Simulation summary

| formula | system | theory | remark | energy change of reaction from isolated reactants to adsorbed products [eV] | net reaction energy with reactants and products at infinite separation [eV] |
|---|---|---|---|---|---|
| clean, unfunctionalized surface of amorphous HfO2 | reaction [C6H6N]* + Ru(tmm)(CO)3 → [C6H6N]Ru(tmm)(CO)2* + CO (Ru(tmm)(CO)3 = tricarbonyl(trimethylenemethane)ruthenium) at a full inhibitor layer of aniline (bound by aniline → C6H6N* + H*; 1.7 per nm²), less one molecule per cell,, A = 1.19 nm² per cell | r2SCAN+rVV10 | not checked against measurements; one patch of a glass that a learned potential made; the reference layer relaxed to a lower form | -0.16 | 0.07 |